According to DD-PBE0 on HSE06 geometries, vanadium on the In site in bixbyite In₂O₃ (charge 0, spin 1, on the In site with 6 O at a mean 2.19 Å, about C2 symmetry, nucleus: In with 6 O at 2.12 to 2.25 Å, 3.35 Å from the atom with the most spin, mean of 2 alike) (remark: the isotropic part lacks core polarization) has an A_iso(¹¹⁵In) of 44.0 MHz and an anisotropic ¹¹⁵In hyperfine interaction constant b (A∥ = a + 2b) of 0.82 MHz.
At the PBEsol on HSE06 geometries level, As on the In site (As_In) in InP (charge +1, spin 1/2, about Td symmetry, nucleus: In with 4 P at 2.55 to 2.56 Å, 4.93 Å from the atom with the most spin, mean of 6 alike) (remark: the isotropic part lacks core polarization) shows an A_iso(¹¹⁵In) of 5.67 MHz and an anisotropic ¹¹⁵In hyperfine interaction constant b (A∥ = a + 2b) of 0.14 MHz.